Simulation summary

At the TASK level, an O vacancy near the interface of Al2O3 on As-terminated In0.5Ga0.5As(001) (1.8 Å into the amorphous Al2O3 from interface 1, the upper As-terminated (001) face of In0.5Ga0.5As against Al2O3, at a site bonded to 4 Al) (remark: one site in one model; one charge is only metastable; the same calculation in HSE06 missed its lab check) shows a trap energy ET − EV for the 0/-1 transition, with respect to the In₀.₅Ga₀.₅As valence band of 1.14 eV, a trap energy ET − EV for the 0/-2 transition, with respect to the In₀.₅Ga₀.₅As valence band of 1.10 eV and a trap energy ET − EV for the -1/-2 transition, with respect to the In₀.₅Ga₀.₅As valence band of 1.05 eV.